Computed values

rev-vdW-DF2 run on Cu2HgGeS3Te in Cm, (010) surface, 7.9 Å film finished: electron affinity (EA) = 4.48 eV
SCAN+rVV10 run on ZrSi₂O₆(001) in #15, 10.2 Å thick film finished: electron affinity (EA) = 2.56 eV
r2SCAN+rVV10 run on SiSn in I213, (110) surface, 10.1 Å film, hydrogen-capped finished: electron affinity (EA) = 4.25 eV
AM05 run on RbReO₄(001) in #88, 13.0 Å thick film finished: electron affinity (EA) = 3.11 eV
TM run on InGaTe(112̄0) in #156, 4.2 Å thick film finished: electron affinity (EA) = 3.86 eV
HSE run on CsBr₂(110) in #139, 6.9 Å thick film finished: electron affinity (EA) = 2.98 eV
HSEsol run on HgZn₂S₃, film, in (112̄0) orientation,, roughly 8 angstroms thick, using the ordered phase's crystallographic axes finished: electron affinity (EA) = 3.91 eV
GGA-PBEsol run on Zn₂SnSiAs₄(100) in #121, 5.7 Å thick film finished: electron affinity (EA) = 4.86 eV
HISS run on Cd₃Hg₂S₂Te₃(112̄0) in #160, 6.6 Å thick film finished: electron affinity (EA) = 3.87 eV
MS0 run on Mg₂GeSiO₆(010) in #14, 7.6 Å thick film finished: electron affinity (EA) = 3.31 eV
HSE run on KN₃(112̄0) in #166, 6.2 Å thick film finished: electron affinity (EA) = 0.85 eV
HISS run on MgCN₂(010) in #62, 6.5 Å thick film finished: electron affinity (EA) = 1.39 eV
HSE run on BaIrP(001) in #64, 3.8 Å thick film finished: electron affinity (EA) = 3.63 eV
TASK run on BaAg₂SiSe₂Te₂(100) in #5, 7.3 Å thick film finished: electron affinity (EA) = 2.78 eV
WC run on CdPbAsP in Cc, (010) surface, 8.6 Å film finished: electron affinity (EA) = 4.44 eV
r²SCAN run on Zn₂OS(110) in #122, 7.0 Å thick film finished: electron affinity (EA) = 4.00 eV